r²SCAN predicts that the beryllium–fluorine complex (Be_Ga–F_i) in gallium mononitride (charge 0, C1 symmetry, local vibrational mode: the 2nd highest of 5) (remark: may lie within the host's longitudinal optical band) has a harmonic vibrational frequency of 763 cm^-1. RPBE at r2SCAN's lattice gives the chlorine–indium complex (Cl_Te–In_Cd) in cadmium(II) telluride (charge 0, C3v symmetry, local vibrational mode: the only one, 2-fold degenerate) (remark: may lie within the host's longitudinal optical band) a harmonic wavenumber for a supercell of 64 lattice sites with single-k-point sampling of 160 cm^-1. GGA-PBEsol predicts that the band of the Hf-O stretch of O bonded to Hf and Zr (mixed with the Zr-O stretch of O bonded to Hf and Zr; one mode per cell) at the reacting site after the step Zr-O-H* + HfCl4 → Zr-O-HfCl3* + HCl (earlier: ZrCl4 binds at O-H and loses Cl as HCl, then H2O replaces the grafted group's Cl with OH, releasing HCl (three times)) on α-cristobalite SiO2(101) with 4.9 single silanols per nm² (1.6 nm² cell) (remark: such values missed their lab check in r2SCAN+rVV10; the product may have lower forms; less sure, as it couples to atoms that were held) has a harmonic frequency of 614 cm^-1. GGA-PBEsol predicts that the band of the rock of CH3 bonded to Si (the highest in wavenumber of 3 such; 3 modes per cell) at the reacting site before the step Cl* + SiMe3* → SiMe3Cl (earlier: SiMe3Cl dissociates at its bond to Cl) on bare iridium (111) substrate (slab model with a cell area of 1.0 nm²) (remark: such values missed their lab check in r2SCAN+rVV10) has an intensity-weighted mean harmonic frequency of 783 cm^-1. r2SCAN+rVV10 gives the band of the rock of CH3 bonded to C (mixed with the twist of CH2 bonded to C and Zn; the lower in wavenumber of 2 such; 2 modes per cell) at the reacting site before the step O-H* + O-ZnEt* → (O)2Zn* + C2H6 (earlier: ZnEt2 binds at O-H and loses Et as C2H6) on amorphous InGaZnO4 surface carrying 6.9 × 10¹⁴ OH/cm² (slab model with a cell area of 1.2 nm²) (remark: such values missed their lab check in r2SCAN+rVV10; one small patch, and a learned potential made the glass) an intensity-weighted mean harmonic frequency of 957 cm^-1 and a harmonic frequency with H replaced by D of 704 cm^-1. PBEsol at r2SCAN's lattice predicts that Na on Zn's site next to S on O's site in wurtzite ZnO (P63mc) (charge +1, C1 symmetry, local vibrational mode: the highest of 3 found about its light atoms, mainly a stretch of O-S) (remark: its lab check passed, but had no case like this) has a harmonic vibrational frequency of 632 cm^-1. r2SCAN+rVV10 predicts that the band of the symmetric C-H stretch of CH3 bonded to N (one mode per cell) at the reacting site after the step SiMe3(NMe2) → SiMe3* + NMe2* on Ru(0001) with 0.25 ML of O in hcp hollows, (2×2) (slab model with a cell area of 1.0 nm²) (remark: such values missed their lab check in r2SCAN+rVV10; the product may have lower forms) has a harmonic frequency of 2966 cm^-1, a band position with Morse anharmonic correction of 2834 cm^-1 and a harmonic frequency with H replaced by D of 2128 cm^-1. HSE gives the carbon–carbon complex (C_S–C_S) in 2H-moly disulfide (P63/mmc) (2H polytype, at the measured lattice, charge 0, D3h symmetry, local vibrational mode: the 3rd highest of 5, shared by the defect's C and C, 2-fold degenerate) a harmonic vibrational frequency of 632 cm^-1. GGA-PBEsol gives the band of the Si-H stretch of SiH3 bonded to Si (the lower in wavenumber of 2 such; 2 modes per cell) at the reacting site after the step SiH3CH3(g) → SiH3* + CH3* (at two bonded surface atoms (bare Si and bare Si)) on otherwise H-covered Si(110) (1.3 nm² cell) (remark: the product may have lower forms) an intensity-weighted mean harmonic frequency of 2127 cm^-1. rev-vdW-DF2 gives the band of the antisymmetric N-H stretch of weakly hydrogen-bonded NH2 bonded to Si (one mode per cell) at the reacting site before the step N-H* + B2H6 → N-B2H5* + H2 on β-Si3N4(0001) with NH2 and NH coverages of 6.0 and 6.0 nm⁻² (slab model with a cell area of 1.5 nm²) (remark: such values missed their lab check in r2SCAN+rVV10) a harmonic frequency of 3492 cm^-1. GGA-PBEsol predicts that the aluminum–arsenic complex (Al_Ge–As_Ge) in germanium (at the measured lattice, charge 0, C3v symmetry, local vibrational mode: the 2nd highest of 2, mainly a stretch of As-Al) has a harmonic wavenumber for a supercell of 64 lattice sites with single-k-point sampling of 342 cm^-1. RPBE at r2SCAN's lattice predicts that the scandium–silicon complex (Sc_Hf–Si_Hf) in monoclinic hafnium(IV) oxide (P21/c) (charge -2, C1 symmetry, local vibrational mode: the highest of 2, mainly a stretch of O-Si) (remark: its lab check passed, but had no case like this) has a harmonic vibrational frequency of 870 cm^-1.